YScSe<sub>2</sub> (P-3m1, #164) by PBEsol → lowest optical phonon at the zone centre (negative if imaginary) 152.8 cm⁻¹
Ir4Ni (R-3m) by PET-OMat-S (machine-learned potential) → lowest optical phonon at the zone centre (negative if imaginary) 65.79 cm⁻¹
Ta<sub>5</sub>Mo (C2/m, #12) by PBEsol → lowest optical phonon at the zone centre (negative if imaginary) 110.1 cm⁻¹
Ti<sub>3</sub>VC<sub>2</sub>Sb<sub>2</sub> (P3m1, #156) by PBEsol → lowest optical phonon at the zone centre (negative if imaginary) 84.01 cm⁻¹